First-principles data

formula & space group & method & remark & mixing energy relative to Ga$_{2}$AlP$_{3}$ and Ga$_{2}$AlAs$_{3}$ in the I$\bar{4}$m2 structure [meV/atom] \\
\hline
Al$_{2}$Ga$_{4}$As$_{3}$P$_{3}$ & C2 & hybrid DFT (HSE06) & doubtful: it includes the strain energy of another functional's geometry & 4.934 \\